Computed values

Formula, System, Functional, Remark, "Initial-state part of the F 1s shift (relative to F bonded to Cl in gaseous ClF3, 1.71 Å from its heavy neighbour) [eV]"
amorphous Al2O3 with 7.2 F per nm², "F atom (in a molecule with no bond to the surface; bonded to Cl; one of 2 alike) of intact adsorbed ClF3, coverage 0.90 per nm²", r2SCAN ΔSCF on r2SCAN+rVV10 geometries, "not checked against measurements; one small patch, and a learned potential made the glass; the surface is metastable, as it has a lower form; partly dissociated, with a bond stretched by over 18%; a bond of the surface opens", 2.85